Simulation summary

| Crystal | Symmetry | measured | Functional | Result |
|---|---|---|---|---|
| Bi12MnO20 | C2 | - | r2SCAN+U | fully spin-polarised energy range at the top of the valence band 0.91 eV; conduction band edge splitting ΔE_c between spin channels 0.62 eV |
| GaTa4C2S | P-6m2 | - | r²SCAN | average QTAIM atomic volume of Ta 12.9 Å^3; average QTAIM atomic volume of Ga 19.3 Å^3; average QTAIM atomic volume of C 11.2 Å^3; average QTAIM atomic volume of S 17.8 Å^3 |
| AlAgV | P4/nmm | - | r²SCAN | average QTAIM atomic volume of V 13.1 Å^3; average QTAIM atomic volume of Ag 20.3 Å^3; average QTAIM atomic volume of Al 12.0 Å^3 |
| NiSc3N | Cmcm | - | r²SCAN | volume per atom 15.8 Å³/atom |
| Sr2Ni5B4 | C2/m | - | r²SCAN | EFG tensor eigenvalue V_zz for Sr -3.57 ×10²¹ V/m²; asymmetry parameter of the electric field gradient at Sr 0.36; size of the Sr NMR quadrupolar coupling C_Q 26.3 MHz; frequency of the uppermost Sr NQR line 4.34 MHz |
| VMgAsO6 | P-31c | - | r²SCAN | density-of-states mass of conduction electrons 1.9 m₀; 300 K effective density of conduction-band states N_C 6.4e+19 cm^-3; energy separation between the two lowest conduction bands 0.00 eV; effective mass of holes 2.4 m₀; m_dh* 8.9 m₀; valence band effective density of states N_v at 300 K 6.6e+20 cm^-3 |
| Ba2NpS4 | Pbam | - | r2SCAN+rVV10 | magnetization M 0.43 μB/atom |
| K4GeO4 | P21/c | - | r²SCAN | EFG tensor eigenvalue V_zz for Ge 1.65 ×10²¹ V/m²; asymmetry parameter of the electric field gradient at Ge 0.45; size of the Ge NMR quadrupolar coupling C_Q 7.84 MHz; frequency of the uppermost Ge NQR line 1.28 MHz |
| RaSi7N10 | Pc | - | r²SCAN | EFG tensor eigenvalue V_zz for Ra -12.6 ×10²¹ V/m²; asymmetry parameter of the electric field gradient at Ra 0.07 |
| ErTlTe2 | R-3m | density 7.58 g/cm³ (α-NaFeO2 type, X-ray density) | r2SCAN+rVV10 | G-modulus 22.8 GPa; Young's modulus 56.8 GPa; transverse contraction ratio 0.25; mass density 7.78 g/cm3; incompressibility K 37.2 GPa; universal elastic anisotropy (A_U) 1.3 |
| Nb4AlSb2 | I4/mcm | - | r²SCAN | volume-normalized absorption cross section of a small nanosphere in water (400–700 nm) 11 μm²/μm³; volume-normalized absorption cross section of a small nanosphere in water (700–1350 nm) 3.7 μm²/μm³ |
| In2CuPd5 | Pbam | - | r²SCAN | Pd 4d projected DOS at the Fermi level (states/eV per Pd atom) 0.21; Cu 3d projected DOS at the Fermi level (states/eV per Cu atom) 0.091; In 5s projected DOS at the Fermi level (states/eV per In atom) 0.14; In 5p projected DOS at the Fermi level (states/eV per In atom) 0.21 |
| CdNa3SbSe4 | P21/c | - | r2SCAN+rVV10 shifted to the HSE06 gap | refractive index n (λ → ∞) 2.47; high-frequency dielectric constant 6.10; refractive index at 589 nm 2.72; zero-frequency electronic birefringence Δn(0) 0.208; double refraction for 589 nm light 0.310; Abbe number V_d 6.1 |
| BiPd4Sr2As3 | P-4m2 | - | r²SCAN | EFG tensor eigenvalue V_zz for Sr 1.52 ×10²¹ V/m²; asymmetry parameter of the electric field gradient at Sr 0.10; size of the Sr NMR quadrupolar coupling C_Q 11.2 MHz; frequency of the uppermost Sr NQR line 1.87 MHz; EFG tensor eigenvalue V_zz for Bi -56.0 ×10²¹ V/m²; asymmetry parameter of the electric field gradient at Bi 0.00 |
| rubidium sesquioxide | Fdd2 | - | r²SCAN | number of electrons in occupied 4p states per Rb atom 6.0; occupied Rb 4p band center relative to the Fermi level -11.10 eV; number of electrons in occupied 2p states per O atom 4.4; occupied O 2p band center relative to the Fermi level -4.05 eV |
| HfAuBa2Te5 | Cmc21 | - | r2SCAN+rVV10 | Ba 5d projected DOS at the Fermi level (states/eV per Ba atom) 0.059; Au 5d projected DOS at the Fermi level (states/eV per Au atom) 0.27; Hf 5d projected DOS at the Fermi level (states/eV per Hf atom) 0.083; Te 5s projected DOS at the Fermi level (states/eV per Te atom) 0.004; Te 5p projected DOS at the Fermi level (states/eV per Te atom) 0.37 |